{"compound": "exchange reaction WH2Cl3(g) + AlH3(g) → WH3Cl2(g) + AlH2Cl(g)", "method": "ωB97X-D3(BJ)", "W–H internuclear separation for the new bond in the first-listed product [Å]": 1.68, "Mayer bond order of the new W-H bond in the first product": 0.91, "net atomic charge of W in the first product by Hirshfeld partitioning [e]": 0.41, "r_Al–Cl (new bond in product 2) [Å]": 2.10, "Mayer bond order between the newly bonded Al and Cl atoms in the second product": 1.18, "charge on the aluminum centre in the second product by Hirshfeld partitioning [e]": 0.52}